Crystal	Symmetry	Case	Theory	Remark	Result
Mn2Fe2Ni	I4mm	+0.5% uniaxial strain along [001]	HSE06	-	near-Fermi-level density of states (DOS, window half-width ≈ 0.2 eV) 0.396 states/eV per atom; spin polarisation near the Fermi level -38.26 %; largest on-site spin moment 4.247 μ_B; uniaxial stress (tension positive) 0.735 GPa
omega-Ti	-	-	PBEsol+SOC	-	near-Fermi-level density of states (DOS, window half-width ≈ 0.2 eV) 1.010 states/eV per atom; average vF 2.178 10⁵ m/s
PtTe	R-3m	-1.6% biaxial strain in the (0001) plane	rVV10	-	near-Fermi-level density of states (DOS, window half-width ≈ 0.2 eV) 0.508 states/eV per atom; average vF 7.360 10⁵ m/s; strain-induced change in total energy 5.199 meV per atom; direction-averaged in-plane stress σip (positive for tension) -2.123 GPa
IrPtCu	P4/nmm	-	HSE06	-	near-Fermi-level density of states (DOS, window half-width ≈ 0.2 eV) 0.415 states/eV per atom; Hill shear modulus 122.2 GPa; E_Hill 312.9 GPa; single-crystal elastic constant C11 461.4 GPa; single-crystal elastic constant C12 134.1 GPa; single-crystal elastic constant C13 177.5 GPa
Ni3Si	Pm-3m	+2% uniaxial strain along [110], other dimensions held	PBEsol	-	near-Fermi-level density of states (DOS, window half-width ≈ 0.2 eV) 0.567 states/eV per atom; average vF 1.490 10⁵ m/s; strain-induced change in total energy 5.039 meV per atom; uniaxial stress (tension positive) 7.524 GPa
ScCuSn	P63mc	-	WC	-	near-Fermi-level density of states (DOS, window half-width ≈ 0.2 eV) 0.201 states/eV per atom
ordered Sn0.375Ge0.375Si0.25	R3m	-	SOGGA11	-	near-Fermi-level density of states (DOS, window half-width ≈ 0.2 eV) 0.256 states/eV per atom
Cu3Au-type HfPt3	-	-0.75% biaxial strain in the (001) plane	PBEsol	-	near-Fermi-level density of states (DOS, window half-width ≈ 0.2 eV) 0.064 states/eV per atom; strain-induced change in total energy 2.284 meV per atom; direction-averaged in-plane stress σip (positive for tension) -3.122 GPa
Ti3Mo2	R-3m	-	PBEsol	-	near-Fermi-level density of states (DOS, window half-width ≈ 0.2 eV) 1.275 states/eV per atom
Sr2MnO2Cl2	I4/mmm	-	LDA	-	near-Fermi-level density of states (DOS, window half-width ≈ 0.2 eV) 0.339 states/eV per atom; spin polarisation near the Fermi level -72.85 %; largest on-site spin moment 3.662 μ_B
Sc3ZnGa2	P4/mmm	-	MS2	-	near-Fermi-level density of states (DOS, window half-width ≈ 0.2 eV) 0.528 states/eV per atom
Pt3ZnGa2	P4/mmm	-	PBEsol	-	near-Fermi-level density of states (DOS, window half-width ≈ 0.2 eV) 0.293 states/eV per atom; single-crystal elastic constant C11 209.9 GPa; single-crystal elastic constant C12 217.4 GPa; single-crystal elastic constant C13 136.9 GPa; single-crystal elastic constant C33 357.5 GPa; single-crystal elastic constant C44 32.95 GPa
ZrIrCuZn	I-4m2	-	r2SCAN+D3(BJ)	-	near-Fermi-level density of states (DOS, window half-width ≈ 0.2 eV) 0.484 states/eV per atom; average vF 3.424 10⁵ m/s
WRu	Pm-3m	on the lattice of TiRu	PBEsol+SOC	-	near-Fermi-level density of states (DOS, window half-width ≈ 0.2 eV) 1.720 states/eV per atom; maximum magnitude of the site-projected orbital moment 0.026 μ_B
HfMo2N2	Immm	on the lattice of HfTi2N2	WC	-	near-Fermi-level density of states (DOS, window half-width ≈ 0.2 eV) 0.468 states/eV per atom
CoSn2	I4/mcm	-	LDA	-	near-Fermi-level density of states (DOS, window half-width ≈ 0.2 eV) 0.505 states/eV per atom
BaAg2GaS4	I-42m	-	HSE06	-	near-Fermi-level density of states (DOS, window half-width ≈ 0.2 eV) 0.339 states/eV per atom
MnIn	P6/mmm	-	LDA	-	near-Fermi-level density of states (DOS, window half-width ≈ 0.2 eV) 1.214 states/eV per atom; spin polarisation near the Fermi level -61.79 %; largest on-site spin moment 2.964 μ_B
Nb4Co3Ir	I4/mmm	-4.5% uniaxial strain along [110], other dimensions held	r2SCAN+SOC	-	near-Fermi-level density of states (DOS, window half-width ≈ 0.2 eV) 0.882 states/eV per atom; strain-induced change in total energy 26.05 meV per atom; uniaxial stress (tension positive) -13.30 GPa
Nb3Ru	Pm-3n	-	HSE06	-	near-Fermi-level density of states (DOS, window half-width ≈ 0.2 eV) 0.560 states/eV per atom
Yb2ScInO	P4/mmm	-	PBEsol	doubtful: the average over energy may be far from the value at the Fermi level itself, and can even change the other way	near-Fermi-level density of states (DOS, window half-width ≈ 0.2 eV) 3.486 states/eV per atom
Co7Al	Fm-3m	+1.5% uniaxial strain along [001], other dimensions held	PBEsol+SOC	-	near-Fermi-level density of states (DOS, window half-width ≈ 0.2 eV) 1.410 states/eV per atom; largest on-site spin moment 1.616 μ_B; maximum magnitude of the site-projected orbital moment 0.082 μ_B
Pt2B	Fm-3m	-	WC	-	near-Fermi-level density of states (DOS, window half-width ≈ 0.2 eV) 0.246 states/eV per atom; average vF 11.21 10⁵ m/s
ZrCuGaAl	Pmmm	-	MS1	-	near-Fermi-level density of states (DOS, window half-width ≈ 0.2 eV) 0.360 states/eV per atom; average vF 5.894 10⁵ m/s
delta-WN	P-6m2	-	r2SCAN+rVV10	-	near-Fermi-level density of states (DOS, window half-width ≈ 0.2 eV) 0.490 states/eV per atom; average vF 7.419 10⁵ m/s
Mg2ScAg	F-43m	-	PBEsol	-	near-Fermi-level density of states (DOS, window half-width ≈ 0.2 eV) 0.604 states/eV per atom; average vF 4.015 10⁵ m/s; Hill shear modulus 31.02 GPa; E_Hill 79.69 GPa; single-crystal elastic constant C11 78.68 GPa; single-crystal elastic constant C12 53.14 GPa
SiNbC2	I41/amd	-	PBEsol	-	near-Fermi-level density of states (DOS, window half-width ≈ 0.2 eV) 0.402 states/eV per atom
Zr2VMo	Fm-3m	-	AM05	not the ground state	near-Fermi-level density of states (DOS, window half-width ≈ 0.2 eV) 1.359 states/eV per atom; average vF 3.724 10⁵ m/s; spin polarisation near the Fermi level -17.32 %; largest on-site spin moment 1.833 μ_B
Cu2HgSnSe2Te2	Fmm2	-	r2SCAN	-	near-Fermi-level density of states (DOS, window half-width ≈ 0.2 eV) 0.082 states/eV per atom
luzonite Cu3AsS4	-	+3% uniaxial strain along [100]	BEEF-vdW	-	near-Fermi-level density of states (DOS, window half-width ≈ 0.2 eV) 0.121 states/eV per atom
V4Mo	R-3m	at 16 GPa	PBEsol	-	near-Fermi-level density of states (DOS, window half-width ≈ 0.2 eV) 1.224 states/eV per atom
zinc-blende MnN	-	-	PBEsol	-	near-Fermi-level density of states (DOS, window half-width ≈ 0.2 eV) 0.578 states/eV per atom; average vF 1.407 10⁵ m/s; Hill shear modulus 21.64 GPa; E_Hill 63.39 GPa; single-crystal elastic constant C11 359.1 GPa; single-crystal elastic constant C12 266.5 GPa